rev-vdW-DF2 predicts that Sc in place of one Mo atom 1.7 Å below the Si-terminated hexagonal MoSi2(10-11) surface has a signed vertical distance of Sc above the clean slab's top atoms of -1.26 Å, a Sc off-centering distance of 0.42 Å, a distance between Sc and the closest Si atom of 2.63 Å, a distance between Sc and the closest Mo atom of 3.15 Å, a Bader charge on Sc of 1.33 e and a maximal displacement magnitude among host atoms of 0.36 Å.